{"formula": "SnNiSb", "sg": "R-3m, no. 166", "case": "Pb incorporated on the Sb sublattice, 1 out of 8", "xc": "SOGGA", "remark": "doubtful", "substitution energy [eV]": 0.41}